DFT results

IrNi3GeSi3 (Pm) by DFT (LDA) → formation energy -0.57 eV/atom